Q: What does transition-state theory on HSE06-D3(BJ)//r2SCAN+rVV10 give for bis(cyclopentadienyl)ruthenium adsorbed on SiO₂(101) (α-cristobalite, 4.9 Si-H/nm²) (1.63 nm² cell) (remark: not checked against measurements)?
A: The molecular desorption activation energy from the local Arrhenius slope at 250 °C is 0.46 eV, the base-10 logarithm of the rate constant for desorption of the intact molecule in s⁻¹ at 150 °C is 10.7, the base-10 logarithm of the rate constant for desorption of the intact molecule in s⁻¹ at 250 °C is 11.8, the base-10 logarithm of the rate constant for desorption of the intact molecule in s⁻¹ at 350 °C is 12.5 and the base-10 logarithm of the rate constant for desorption of the intact molecule in s⁻¹ at 450 °C is 13.0.

Q: What does transition-state theory on rev-vdW-DF2//r2SCAN+rVV10 give for HfCl4 adsorbed on a full inhibitor layer of aniline (bound by aniline + NH2* → C6H6N* + NH3; 3.8 per nm²), less one molecule per cell, on (001)-oriented monoclinic HfO₂ with an aminated surface of 3.8 NH₂ bridges and 3.8 OH bridges per nm² (1.06 nm² cell) (remark: not checked against measurements; the slab has a lower form; with estimated vibrations)?
A: The molecular desorption activation energy from the local Arrhenius slope at 250 °C is 1.49 eV, the base-10 logarithm of the rate constant for desorption of the intact molecule in s⁻¹ at 150 °C is 0.5, the base-10 logarithm of the rate constant for desorption of the intact molecule in s⁻¹ at 250 °C is 3.9 and the base-10 logarithm of the rate constant for desorption of the intact molecule in s⁻¹ at 350 °C is 6.2.

Task: estimate the transition-state theory on ωB97M-V//r2SCAN+rVV10 result for bis(ethylcyclopentadienyl)ruthenium adsorbed on a full inhibitor layer of aniline (bound by aniline → C6H6N* + H*; 2.7 per nm²), less one molecule per cell, on amorphous Al₂O₃ with no terminating surface groups (1.11 nm² cell) (remark: not checked against measurements; crowded by its periodic images; one patch of a glass that a learned potential made; with estimated vibrations).
Answer: molecular desorption activation energy from the local Arrhenius slope at 250 °C 1.42 eV, base-10 logarithm of the rate constant for desorption of the intact molecule in s⁻¹ at 150 °C 1.3, base-10 logarithm of the rate constant for desorption of the intact molecule in s⁻¹ at 250 °C 4.6 and base-10 logarithm of the rate constant for desorption of the intact molecule in s⁻¹ at 350 °C 6.7

Task: estimate the transition-state theory on rev-vdW-DF2//r2SCAN+rVV10 result for bis(ethylcyclopentadienyl)ruthenium adsorbed on a full inhibitor layer of thiophene (bound by thiophene → C4H3S* + ½ H2; 4.7 per nm²), less one molecule per cell, on clean Cu(111) surface (1.48 nm² cell) (remark: not checked against measurements; with estimated vibrations).
Answer: molecular desorption activation energy from the local Arrhenius slope at 250 °C 0.71 eV, base-10 logarithm of the rate constant for desorption of the intact molecule in s⁻¹ at 150 °C 9.8, base-10 logarithm of the rate constant for desorption of the intact molecule in s⁻¹ at 250 °C 11.4 and base-10 logarithm of the rate constant for desorption of the intact molecule in s⁻¹ at 350 °C 12.5

Q: What does transition-state theory on rev-vdW-DF2//r2SCAN+rVV10 give for HfCl4 adsorbed on a full inhibitor layer of (dimethylamino)dimethyl(octyl)silane (bound by SiMe2(nOct)(NMe2) → SiC12H28N* + ½ H2; 1.9 per nm²) on clean Ru(0001) surface (1.57 nm² cell) (remark: not checked against measurements; it binds more strongly between the inhibitors; the inhibitors move aside, over an unknown barrier; with estimated vibrations)?
A: The molecular desorption activation energy from the local Arrhenius slope at 250 °C is 0.39 eV, the base-10 logarithm of the rate constant for desorption of the intact molecule in s⁻¹ at 150 °C is 11.9 and the base-10 logarithm of the rate constant for desorption of the intact molecule in s⁻¹ at 250 °C is 12.8.

Q: What does transition-state theory on optB88-vdW//r2SCAN+rVV10 give for Co(CO)3(NO) adsorbed on clean TiN(100) surface (1.16 nm² cell) (remark: not checked against measurements; its electronic state is in doubt; the adsorbed molecule has a nearly broken bond)?
A: The molecular desorption activation energy from the local Arrhenius slope at 250 °C is 2.20 eV, the base-10 logarithm of the rate constant for desorption of the intact molecule in s⁻¹ at 150 °C is -6.1, the base-10 logarithm of the rate constant for desorption of the intact molecule in s⁻¹ at 250 °C is -1.0, the base-10 logarithm of the rate constant for desorption of the intact molecule in s⁻¹ at 350 °C is 2.3 and the base-10 logarithm of the rate constant for desorption of the intact molecule in s⁻¹ at 450 °C is 4.8.

Q: What does transition-state theory on r2SCAN+rVV10 give for tris(methylcyclopentadienyl)yttrium adsorbed on a full inhibitor layer of aniline (bound by aniline → C6H6N* + ½ H2; 2.7 per nm²) on clean W(110) surface (1.48 nm² cell) (remark: not checked against measurements; with estimated vibrations)?
A: The molecular desorption activation energy from the local Arrhenius slope at 250 °C is 0.98 eV, the base-10 logarithm of the Arrhenius A factor for non-dissociative desorption in s⁻¹ at 250 °C is 18.2, the base-10 logarithm of the rate constant for desorption of the intact molecule in s⁻¹ at 150 °C is 6.5, the base-10 logarithm of the rate constant for desorption of the intact molecule in s⁻¹ at 250 °C is 8.8 and the base-10 logarithm of the rate constant for desorption of the intact molecule in s⁻¹ at 350 °C is 10.3.

Q: What does transition-state theory on optB88-vdW//r2SCAN+rVV10 give for tetrakis(dimethylamido)hafnium adsorbed on a full inhibitor layer of 3-hexyne (bound by hexyne + H* → C6H11*; 2.7 per nm²), less one molecule per cell, on amorphous WO₃ with 4.1 × 10¹⁴ OH/cm² (model of W native oxide) (1.46 nm² cell) (remark: not checked against measurements; one patch of a glass that a learned potential made; with estimated vibrations)?
A: The molecular desorption activation energy from the local Arrhenius slope at 250 °C is 1.18 eV, the base-10 logarithm of the rate constant for desorption of the intact molecule in s⁻¹ at 150 °C is 5.0, the base-10 logarithm of the rate constant for desorption of the intact molecule in s⁻¹ at 250 °C is 7.7 and the base-10 logarithm of the rate constant for desorption of the intact molecule in s⁻¹ at 350 °C is 9.5.

Q: What does transition-state theory on r2SCAN+rVV10 give for bis(ethylcyclopentadienyl)ruthenium adsorbed on a full inhibitor layer of aniline (bound by aniline → C6H6N* + ½ H2; 3.9 per nm²) on O-precovered Mo(110) (θ = 0.5 ML, threefold hollows, 2×1 structure) (1.82 nm² cell) (remark: not checked against measurements; with estimated vibrations)?
A: The molecular desorption activation energy from the local Arrhenius slope at 250 °C is 0.59 eV, the base-10 logarithm of the Arrhenius A factor for non-dissociative desorption in s⁻¹ at 250 °C is 18.2, the base-10 logarithm of the rate constant for desorption of the intact molecule in s⁻¹ at 150 °C is 11.2 and the base-10 logarithm of the rate constant for desorption of the intact molecule in s⁻¹ at 250 °C is 12.5.

Q: What does transition-state theory on HSE06-D3(BJ)//r2SCAN+rVV10 give for bis(cyclopentadienyl)dihydridomolybdenum adsorbed on a-Ta₂O₅ with a surface OH coverage of 4.7 per nm² (1.27 nm² cell) (remark: not checked against measurements; one patch of a glass that a learned potential made; the slab has a lower form)?
A: The molecular desorption activation energy from the local Arrhenius slope at 250 °C is 1.48 eV, the base-10 logarithm of the rate constant for desorption of the intact molecule in s⁻¹ at 150 °C is 0.1, the base-10 logarithm of the rate constant for desorption of the intact molecule in s⁻¹ at 250 °C is 3.5, the base-10 logarithm of the rate constant for desorption of the intact molecule in s⁻¹ at 350 °C is 5.7 and the base-10 logarithm of the rate constant for desorption of the intact molecule in s⁻¹ at 450 °C is 7.4.

Q: What does transition-state theory on optB88-vdW//r2SCAN+rVV10 give for HfCl4 adsorbed on a full inhibitor layer of butylphosphonic acid (bound by BuPO3H2 → PC4H10O3* + ½ H2; 5.2 per nm²) on pristine cubic TaN(100), distorted (1.54 nm² cell) (remark: not checked against measurements; includes a change in the slab's buckling; the ideal slab's distortion is peculiar to this cell; with estimated vibrations)?
A: The molecular desorption activation energy from the local Arrhenius slope at 250 °C is 0.50 eV, the base-10 logarithm of the rate constant for desorption of the intact molecule in s⁻¹ at 150 °C is 10.5, the base-10 logarithm of the rate constant for desorption of the intact molecule in s⁻¹ at 250 °C is 11.6 and the base-10 logarithm of the rate constant for desorption of the intact molecule in s⁻¹ at 350 °C is 12.4.

Q: What does transition-state theory on optB88-vdW//r2SCAN+rVV10 give for (cyclopentadienyl)tris(dimethylamido)hafnium adsorbed on bare NiAl(110) (0.92 nm² cell) (remark: not checked against measurements; crowded by its periodic images)?
A: The molecular desorption activation energy from the local Arrhenius slope at 250 °C is 1.29 eV, the base-10 logarithm of the rate constant for desorption of the intact molecule in s⁻¹ at 150 °C is 7.9, the base-10 logarithm of the rate constant for desorption of the intact molecule in s⁻¹ at 250 °C is 10.8 and the base-10 logarithm of the rate constant for desorption of the intact molecule in s⁻¹ at 350 °C is 12.8.